Relaxed structures from a DFT study of the reaction CoCp(CO)2 → Co(C5H5)(CO)* + CO* (dissociative adsorption) on bare Ni(111)

They can include metastable forms and reference structures, such as a clean host or a free molecule. Learned potentials proposed many of the starting structures, and made any amorphous part.

A slab (C7CoH5Ni64O2, net moment 49.1 μB), relaxed in r2SCAN+rVV10 with the first 32 atoms held:
79
Lattice="9.8011 0 0 -4.9006 8.488 0 0 0 22.5" pbc="T T F"
Ni 0 1.415 6
Ni 2.45 1.415 6
Ni 4.901 1.415 6
Ni 7.351 1.415 6
Ni -1.225 3.537 6
Ni 1.225 3.537 6
Ni 3.675 3.537 6
Ni 6.126 3.537 6
Ni -2.45 5.659 6
Ni 0 5.659 6
Ni 2.45 5.659 6
Ni 4.901 5.659 6
Ni -3.675 7.781 6
Ni -1.225 7.781 6
Ni 1.225 7.781 6
Ni 3.675 7.781 6
Ni 1.225 0.707 8.001
Ni 3.675 0.707 8.001
Ni 6.126 0.707 8.001
Ni 8.576 0.707 8.001
Ni 0 2.829 8.001
Ni 2.45 2.829 8.001
Ni 4.901 2.829 8.001
Ni 7.351 2.829 8.001
Ni -1.225 4.951 8.001
Ni 1.225 4.951 8.001
Ni 3.675 4.951 8.001
Ni 6.126 4.951 8.001
Ni -2.45 7.073 8.001
Ni 0 7.073 8.001
Ni 2.45 7.073 8.001
Ni 4.901 7.073 8.001
Ni 2.449 0.03 10.015
Ni -1.212 2.112 10.002
Ni 1.229 2.125 10.002
Ni 3.671 2.128 9.987
Ni 6.122 2.117 9.982
Ni -2.443 4.245 9.977
Ni 0.015 4.237 10.014
Ni 2.451 4.235 9.988
Ni 4.903 4.246 9.96
Ni 1.241 6.344 10.019
Ni 3.662 6.35 9.997
Ni -3.679 6.373 9.985
Ni -1.21 6.365 10.01
Ni 0.002 8.481 9.993
Ni 2.453 8.478 9.989
Ni 4.897 8.487 9.999
Ni -1.29 3.531 11.947
Ni 3.768 3.526 11.924
Ni 6.142 3.534 11.946
Ni -0.052 1.369 12.035
Ni 4.91 1.398 11.971
Ni 7.33 1.401 11.972
Ni -2.467 5.659 11.971
Ni 4.919 5.658 11.954
Ni 3.652 7.744 11.97
Ni -3.673 7.752 11.963
Ni -1.234 7.793 11.978
Ni 1.23 7.799 11.972
Ni 2.466 1.443 12.093
Ni 1.168 3.532 12.07
Ni 2.466 5.602 12.088
Ni -0.052 5.693 12.05
C 1.335 2.115 13.463
C 1.384 4.888 13.46
Co 2.625 3.427 13.972
O 0.451 1.558 14.104
O 0.549 5.439 14.161
H 5.013 1.984 14.743
H 5.154 4.672 14.683
C 4.262 2.669 15.108
C 4.336 4.087 15.076
C 3.135 4.6 15.642
C 3.015 2.31 15.699
H 2.875 5.644 15.726
H 2.649 1.303 15.831
C 2.318 3.502 16.035
H 1.331 3.565 16.465

A slab (C7CoH5Ni64O2, net moment 49.1 μB), relaxed in r2SCAN+rVV10 with the first 32 atoms held:
79
Lattice="9.8011 0 0 -4.9006 8.488 0 0 0 22.5" pbc="T T F"
Ni 0 1.415 6
Ni 2.45 1.415 6
Ni 4.901 1.415 6
Ni 7.351 1.415 6
Ni -1.225 3.537 6
Ni 1.225 3.537 6
Ni 3.675 3.537 6
Ni 6.126 3.537 6
Ni -2.45 5.659 6
Ni 0 5.659 6
Ni 2.45 5.659 6
Ni 4.901 5.659 6
Ni -3.675 7.781 6
Ni -1.225 7.781 6
Ni 1.225 7.781 6
Ni 3.675 7.781 6
Ni 1.225 0.707 8.001
Ni 3.675 0.707 8.001
Ni 6.126 0.707 8.001
Ni 8.576 0.707 8.001
Ni 0 2.829 8.001
Ni 2.45 2.829 8.001
Ni 4.901 2.829 8.001
Ni 7.351 2.829 8.001
Ni -1.225 4.951 8.001
Ni 1.225 4.951 8.001
Ni 3.675 4.951 8.001
Ni 6.126 4.951 8.001
Ni -2.45 7.073 8.001
Ni 0 7.073 8.001
Ni 2.45 7.073 8.001
Ni 4.901 7.073 8.001
Ni 0.008 0 9.964
Ni 2.452 0.02 10.002
Ni 4.899 0.003 9.99
Ni 7.356 0.005 9.98
Ni -1.213 2.124 9.981
Ni 1.223 2.126 9.991
Ni 3.658 2.12 10.02
Ni 6.128 2.124 9.99
Ni -2.416 4.23 10.01
Ni 0.01 4.238 10.001
Ni 2.446 4.235 10.013
Ni 4.901 4.233 10.01
Ni -3.66 6.367 9.987
Ni -1.214 6.369 10
Ni 1.219 6.359 10.003
Ni 3.681 6.36 9.977
Ni -0.053 1.343 11.926
Ni 2.489 5.719 11.948
Ni 3.675 7.768 11.947
Ni 4.926 1.398 11.968
Ni 7.34 1.411 11.963
Ni 6.16 3.537 11.974
Ni 3.753 3.569 12.045
Ni -2.462 5.672 11.963
Ni -0.002 5.719 12.038
Ni 4.924 5.677 11.972
Ni -3.674 7.767 11.962
Ni -1.231 7.816 11.97
Ni 1.232 7.801 11.974
Ni 2.399 1.43 12.093
Ni -1.194 3.506 12.085
Ni 1.268 3.59 12.066
C -0.026 4.099 13.447
C 2.39 2.736 13.467
Co 0.599 2.3 13.976
O 3.326 3.211 14.103
O -0.086 5.105 14.139
H 8.085 0.682 14.656
H -4.187 8.016 14.78
C 0.46 0.518 15.131
C 8.981 1.128 15.061
C -0.71 2.437 15.611
C 1.357 1.45 15.731
H -1.505 3.165 15.667
H 2.413 1.294 15.888
C 0.636 2.636 16.033
H 1.042 3.54 16.46

A slab (C7CoH5Ni64O2, net moment 48.7 μB), relaxed in r2SCAN+rVV10 with the first 32 atoms held:
79
Lattice="9.8011 0 0 -4.9006 8.488 0 0 0 22.5" pbc="T T F"
Ni 0 1.415 6
Ni 2.45 1.415 6
Ni 4.901 1.415 6
Ni 7.351 1.415 6
Ni -1.225 3.537 6
Ni 1.225 3.537 6
Ni 3.675 3.537 6
Ni 6.126 3.537 6
Ni -2.45 5.659 6
Ni 0 5.659 6
Ni 2.45 5.659 6
Ni 4.901 5.659 6
Ni -3.675 7.781 6
Ni -1.225 7.781 6
Ni 1.225 7.781 6
Ni 3.675 7.781 6
Ni 1.225 0.707 8.001
Ni 3.675 0.707 8.001
Ni 6.126 0.707 8.001
Ni 8.576 0.707 8.001
Ni 0 2.829 8.001
Ni 2.45 2.829 8.001
Ni 4.901 2.829 8.001
Ni 7.351 2.829 8.001
Ni -1.225 4.951 8.001
Ni 1.225 4.951 8.001
Ni 3.675 4.951 8.001
Ni 6.126 4.951 8.001
Ni -2.45 7.073 8.001
Ni 0 7.073 8.001
Ni 2.45 7.073 8.001
Ni 4.901 7.073 8.001
Ni -1.22 2.122 9.975
Ni 1.245 2.11 9.989
Ni 3.681 2.102 9.991
Ni 6.117 2.11 9.989
Ni 2.463 4.227 9.996
Ni 4.899 4.227 9.997
Ni -2.445 4.251 9.983
Ni 0.005 4.251 9.983
Ni -3.668 6.368 9.999
Ni -1.22 6.412 10.04
Ni 1.228 6.368 9.998
Ni 3.681 6.358 9.984
Ni -4.887 8.481 9.985
Ni -2.435 8.482 10.011
Ni -0.006 8.483 10.011
Ni 2.448 8.481 9.986
Ni -0.033 1.436 11.936
Ni 7.4 1.437 11.937
Ni 3.683 7.754 11.942
Ni 2.386 1.443 12.006
Ni 4.982 1.443 12.005
Ni -1.218 3.542 11.976
Ni 3.683 3.495 12.025
Ni 1.207 3.551 11.963
Ni 6.16 3.551 11.963
Ni -2.437 5.633 11.978
Ni 0.001 5.632 11.975
Ni 2.472 5.619 11.96
Ni 4.896 5.619 11.961
Ni -3.717 7.727 12.014
Ni 1.282 7.728 12.012
Ni -1.217 7.824 12.251
C 2.306 0.188 13.472
C 5.053 0.182 13.472
O -3.528 8.105 14.038
O 1.088 8.1 14.035
Co 3.682 1.287 14.064
H 3.714 4.198 14.405
C 3.701 3.242 14.912
H 5.869 2.75 15.125
H 1.52 2.803 15.109
C 2.542 2.523 15.318
C 4.839 2.495 15.326
C 2.966 1.349 16.011
C 4.382 1.332 16.017
H 2.317 0.586 16.411
H 5.01 0.554 16.422

A slab (C7CoH5Ni64O2, net moment 48.8 μB), relaxed in r2SCAN+rVV10 with the first 32 atoms held:
79
Lattice="9.8011 0 0 -4.9006 8.488 0 0 0 22.5" pbc="T T F"
Ni 0 1.415 6
Ni 2.45 1.415 6
Ni 4.901 1.415 6
Ni 7.351 1.415 6
Ni -1.225 3.537 6
Ni 1.225 3.537 6
Ni 3.675 3.537 6
Ni 6.126 3.537 6
Ni -2.45 5.659 6
Ni 0 5.659 6
Ni 2.45 5.659 6
Ni 4.901 5.659 6
Ni -3.675 7.781 6
Ni -1.225 7.781 6
Ni 1.225 7.781 6
Ni 3.675 7.781 6
Ni 1.225 0.707 8.001
Ni 3.675 0.707 8.001
Ni 6.126 0.707 8.001
Ni 8.576 0.707 8.001
Ni 0 2.829 8.001
Ni 2.45 2.829 8.001
Ni 4.901 2.829 8.001
Ni 7.351 2.829 8.001
Ni -1.225 4.951 8.001
Ni 1.225 4.951 8.001
Ni 3.675 4.951 8.001
Ni 6.126 4.951 8.001
Ni -2.45 7.073 8.001
Ni 0 7.073 8.001
Ni 2.45 7.073 8.001
Ni 4.901 7.073 8.001
Ni 0.003 0.006 9.994
Ni 2.457 0.006 9.995
Ni -1.212 2.119 9.991
Ni 1.23 2.124 10.011
Ni 3.672 2.119 9.991
Ni 6.131 2.126 9.976
Ni -2.431 4.244 9.99
Ni 0.027 4.22 10.036
Ni 2.434 4.219 10.037
Ni 4.892 4.244 9.992
Ni -3.671 6.388 10.001
Ni -1.213 6.359 9.985
Ni 1.23 6.353 9.984
Ni 3.673 6.359 9.986
Ni 0.003 8.484 9.98
Ni 2.457 8.485 9.98
Ni 4.948 1.386 11.941
Ni 7.318 1.385 11.942
Ni 6.133 3.551 11.939
Ni -0.051 1.385 12.009
Ni 2.517 1.386 12.01
Ni -1.276 3.574 12.014
Ni 3.741 3.577 12.019
Ni -2.452 5.688 11.957
Ni 0.022 5.68 11.973
Ni 2.442 5.679 11.974
Ni 4.915 5.689 11.96
Ni -3.668 7.806 12.02
Ni -1.197 7.762 11.961
Ni 1.232 7.769 11.98
Ni 3.66 7.761 11.961
Ni 1.234 3.477 12.25
C -0.14 2.634 13.476
C 2.612 2.632 13.478
O -1.078 3.199 14.039
O 3.548 3.2 14.044
Co 1.233 1.529 14.075
H -3.708 7.111 14.414
C -3.69 8.066 14.925
H 3.392 0.012 15.122
H 8.845 0.076 15.134
C 0.074 0.329 15.336
C 2.371 0.294 15.332
C 0.533 1.492 16.026
C 1.948 1.47 16.023
H 2.599 2.232 16.423
H -0.093 2.272 16.429

A slab (C7CoH5Ni64O2, net moment 48.6 μB), relaxed in r2SCAN+rVV10 with the first 32 atoms held:
79
Lattice="9.8011 0 0 -4.9006 8.488 0 0 0 22.5" pbc="T T F"
Ni 0 1.415 6
Ni 2.45 1.415 6
Ni 4.901 1.415 6
Ni 7.351 1.415 6
Ni -1.225 3.537 6
Ni 1.225 3.537 6
Ni 3.675 3.537 6
Ni 6.126 3.537 6
Ni -2.45 5.659 6
Ni 0 5.659 6
Ni 2.45 5.659 6
Ni 4.901 5.659 6
Ni -3.675 7.781 6
Ni -1.225 7.781 6
Ni 1.225 7.781 6
Ni 3.675 7.781 6
Ni 1.225 0.707 8.001
Ni 3.675 0.707 8.001
Ni 6.126 0.707 8.001
Ni 8.576 0.707 8.001
Ni 0 2.829 8.001
Ni 2.45 2.829 8.001
Ni 4.901 2.829 8.001
Ni 7.351 2.829 8.001
Ni -1.225 4.951 8.001
Ni 1.225 4.951 8.001
Ni 3.675 4.951 8.001
Ni 6.126 4.951 8.001
Ni -2.45 7.073 8.001
Ni 0 7.073 8.001
Ni 2.45 7.073 8.001
Ni 4.901 7.073 8.001
Ni 0.003 0.005 10.007
Ni 2.443 0.003 9.984
Ni -1.196 2.116 10.024
Ni 1.223 2.127 9.998
Ni 3.683 2.126 9.957
Ni 6.136 2.115 9.988
Ni -2.432 4.242 9.994
Ni 0.005 4.235 9.988
Ni 2.436 4.234 9.991
Ni 4.904 4.244 9.984
Ni -3.667 6.375 10.002
Ni -1.22 6.361 10.008
Ni 1.215 6.354 9.992
Ni 3.669 6.368 10.006
Ni -0.01 8.478 9.997
Ni 2.457 8.479 10.006
Ni 2.499 1.449 11.913
Ni 4.91 1.42 11.959
Ni 7.329 1.424 11.965
Ni -1.226 3.53 12.039
Ni 3.69 3.537 11.952
Ni 6.126 3.527 11.974
Ni 2.452 5.647 11.958
Ni 4.901 5.618 11.96
Ni -2.474 5.654 11.972
Ni -0.007 5.653 12.04
Ni -3.669 7.745 12.031
Ni 3.619 7.749 12.04
Ni -1.25 7.792 12.02
Ni 1.189 7.778 11.968
Ni 0.034 1.387 12.092
Ni 1.22 3.532 12.065
C -0.02 4.269 13.362
C 0.13 0.004 13.515
Co 1.718 0.722 13.919
O 4.04 7.973 14.031
O -0.035 4.277 14.546
H 4.466 1.405 14.553
C 3.489 1.201 14.968
H 2.527 3.224 15.018
C 2.472 2.167 15.228
H -1.367 7.472 15.279
C -1.896 8.41 15.368
C 1.362 1.489 15.798
C 1.692 0.102 15.884
H 0.424 1.942 16.077
H -3.863 7.807 16.236

A slab (C7CoH5Ni64O2, net moment 48.6 μB), relaxed in r2SCAN+rVV10 with the first 32 atoms held:
79
Lattice="9.8011 0 0 -4.9006 8.488 0 0 0 22.5" pbc="T T F"
Ni 0 1.415 6
Ni 2.45 1.415 6
Ni 4.901 1.415 6
Ni 7.351 1.415 6
Ni -1.225 3.537 6
Ni 1.225 3.537 6
Ni 3.675 3.537 6
Ni 6.126 3.537 6
Ni -2.45 5.659 6
Ni 0 5.659 6
Ni 2.45 5.659 6
Ni 4.901 5.659 6
Ni -3.675 7.781 6
Ni -1.225 7.781 6
Ni 1.225 7.781 6
Ni 3.675 7.781 6
Ni 1.225 0.707 8.001
Ni 3.675 0.707 8.001
Ni 6.126 0.707 8.001
Ni 8.576 0.707 8.001
Ni 0 2.829 8.001
Ni 2.45 2.829 8.001
Ni 4.901 2.829 8.001
Ni 7.351 2.829 8.001
Ni -1.225 4.951 8.001
Ni 1.225 4.951 8.001
Ni 3.675 4.951 8.001
Ni 6.126 4.951 8.001
Ni -2.45 7.073 8.001
Ni 0 7.073 8.001
Ni 2.45 7.073 8.001
Ni 4.901 7.073 8.001
Ni 0.003 0.005 10.006
Ni 2.443 0.003 9.984
Ni -1.195 2.116 10.024
Ni 1.224 2.127 9.998
Ni 3.684 2.126 9.957
Ni 6.137 2.116 9.989
Ni -2.431 4.243 9.993
Ni 0.005 4.235 9.989
Ni 2.436 4.235 9.992
Ni 4.904 4.245 9.984
Ni -3.667 6.375 10.002
Ni -1.22 6.362 10.008
Ni 1.215 6.355 9.993
Ni 3.668 6.368 10.006
Ni -0.009 8.478 9.997
Ni 2.458 8.48 10.006
Ni 2.5 1.45 11.914
Ni 4.912 1.42 11.958
Ni 7.329 1.425 11.965
Ni -1.227 3.53 12.038
Ni 3.689 3.538 11.953
Ni 6.126 3.528 11.973
Ni 2.453 5.647 11.96
Ni 4.901 5.618 11.961
Ni -2.474 5.655 11.972
Ni -0.007 5.653 12.04
Ni -3.669 7.745 12.03
Ni 3.62 7.75 12.041
Ni -1.249 7.793 12.022
Ni 1.19 7.778 11.968
Ni 0.034 1.387 12.093
Ni 1.22 3.532 12.067
C -0.026 4.269 13.362
C 0.13 0.006 13.513
Co 1.722 0.717 13.917
O 4.041 7.974 14.03
O -0.043 4.276 14.546
H 4.438 1.534 14.55
C 3.477 1.261 14.966
H 2.405 3.224 15.082
H -1.252 7.531 15.208
C 2.412 2.16 15.263
C -1.832 8.433 15.328
C 1.346 1.404 15.819
C 1.752 0.034 15.859
H 0.386 1.795 16.119
H -3.753 7.693 16.192

A slab (C7CoH5Ni64O2, net moment 48.9 μB), relaxed in r2SCAN+rVV10 with the first 32 atoms held:
79
Lattice="9.8011 0 0 -4.9006 8.488 0 0 0 22.5" pbc="T T F"
Ni 0 1.415 6
Ni 2.45 1.415 6
Ni 4.901 1.415 6
Ni 7.351 1.415 6
Ni -1.225 3.537 6
Ni 1.225 3.537 6
Ni 3.675 3.537 6
Ni 6.126 3.537 6
Ni -2.45 5.659 6
Ni 0 5.659 6
Ni 2.45 5.659 6
Ni 4.901 5.659 6
Ni -3.675 7.781 6
Ni -1.225 7.781 6
Ni 1.225 7.781 6
Ni 3.675 7.781 6
Ni 1.225 0.707 8.001
Ni 3.675 0.707 8.001
Ni 6.126 0.707 8.001
Ni 8.576 0.707 8.001
Ni 0 2.829 8.001
Ni 2.45 2.829 8.001
Ni 4.901 2.829 8.001
Ni 7.351 2.829 8.001
Ni -1.225 4.951 8.001
Ni 1.225 4.951 8.001
Ni 3.675 4.951 8.001
Ni 6.126 4.951 8.001
Ni -2.45 7.073 8.001
Ni 0 7.073 8.001
Ni 2.45 7.073 8.001
Ni 4.901 7.073 8.001
Ni 4.908 0.002 10
Ni -1.221 2.126 9.984
Ni 1.225 2.141 9.98
Ni 3.677 2.121 9.987
Ni 6.125 2.124 10.002
Ni 0.019 4.248 9.989
Ni 2.467 4.235 10.012
Ni 4.891 4.228 10.021
Ni 7.347 4.243 10.012
Ni 3.669 6.348 9.996
Ni -1.205 6.374 10.012
Ni 1.232 6.356 9.99
Ni 6.128 6.358 9.994
Ni -4.894 8.485 9.987
Ni -2.443 8.482 9.976
Ni 2.45 8.481 9.987
Ni 2.389 1.38 11.911
Ni -0.007 1.408 11.958
Ni 4.924 1.388 12.016
Ni 7.392 1.387 11.959
Ni -1.219 3.521 11.965
Ni 6.185 3.568 12.044
Ni 2.461 5.646 12.041
Ni -2.426 5.676 11.97
Ni 0.016 5.659 12.039
Ni 4.898 5.677 11.965
Ni -3.682 7.763 11.966
Ni -1.216 7.8 12.015
Ni 1.246 7.797 11.972
Ni 3.679 7.772 11.974
Ni 1.227 3.529 12.058
Ni 3.684 3.466 12.094
C 1.229 4.962 13.361
C 4.816 2.692 13.514
Co 3.433 1.621 13.915
O 5.755 3.299 14.033
O 1.226 4.975 14.546
H -3.514 8.144 14.563
C 2.104 0.354 14.973
H 0.929 2.254 15.12
H -0.951 7.592 15.185
C 3.455 0.055 15.316
C 1.852 1.721 15.287
C 3.043 2.269 15.833
C 4.034 1.239 15.851
H 3.181 3.294 16.142
H 5.057 1.353 16.174

A slab (C7CoH5Ni64O2, net moment 48.8 μB), relaxed in r2SCAN+rVV10 with the first 32 atoms held:
79
Lattice="9.8011 0 0 -4.9006 8.488 0 0 0 22.5" pbc="T T F"
Ni 0 1.415 6
Ni 2.45 1.415 6
Ni 4.901 1.415 6
Ni 7.351 1.415 6
Ni -1.225 3.537 6
Ni 1.225 3.537 6
Ni 3.675 3.537 6
Ni 6.126 3.537 6
Ni -2.45 5.659 6
Ni 0 5.659 6
Ni 2.45 5.659 6
Ni 4.901 5.659 6
Ni -3.675 7.781 6
Ni -1.225 7.781 6
Ni 1.225 7.781 6
Ni 3.675 7.781 6
Ni 1.225 0.707 8.001
Ni 3.675 0.707 8.001
Ni 6.126 0.707 8.001
Ni 8.576 0.707 8.001
Ni 0 2.829 8.001
Ni 2.45 2.829 8.001
Ni 4.901 2.829 8.001
Ni 7.351 2.829 8.001
Ni -1.225 4.951 8.001
Ni 1.225 4.951 8.001
Ni 3.675 4.951 8.001
Ni 6.126 4.951 8.001
Ni -2.45 7.073 8.001
Ni 0 7.073 8.001
Ni 2.45 7.073 8.001
Ni 4.901 7.073 8.001
Ni 0.007 0.006 9.997
Ni 1.235 2.107 9.986
Ni 3.661 2.116 9.983
Ni 6.134 2.118 9.977
Ni 8.579 2.103 10.003
Ni -2.435 4.241 9.99
Ni 0.01 4.242 10.012
Ni 2.438 4.235 9.987
Ni 4.898 4.237 9.989
Ni -3.667 6.373 9.992
Ni -1.214 6.378 10.015
Ni 1.222 6.367 10.009
Ni 3.675 6.367 9.991
Ni -2.434 8.486 10.017
Ni 0.002 8.485 9.992
Ni 2.444 8.475 10.007
Ni 4.901 1.476 11.92
Ni 0.003 1.401 12.037
Ni 7.339 1.4 12.005
Ni -1.258 3.518 11.96
Ni 1.24 3.509 12.016
Ni 6.132 3.55 11.963
Ni 3.701 3.562 11.957
Ni -2.476 5.645 11.966
Ni 0.005 5.593 12.034
Ni 2.49 5.648 11.96
Ni 4.907 5.66 11.985
Ni -3.667 7.746 11.974
Ni 3.683 7.77 11.978
Ni 2.458 1.409 12.066
Ni -1.199 7.801 12.08
Ni 1.238 7.785 12.05
C 1.198 2.128 13.355
C 0.02 7.181 13.516
Co 5.027 0.431 13.935
O 0.005 6.054 14.015
O 1.181 2.15 14.539
H 6.597 2.725 14.696
H 3.905 2.95 14.748
C 5.902 1.98 15.058
C 4.479 2.1 15.085
C 6.249 0.713 15.602
C 3.947 0.909 15.649
H 7.248 0.315 15.693
H 2.899 0.692 15.779
C 5.04 0.053 15.967
H 0.065 7.544 16.37
